* V2SnPt2Se10 (space group Cm): rVV10 net moment 0.16 μB/atom
* BaCa₂CuSi₂O₈ (space group P-3m1): MVS net moment 0.07 μB/atom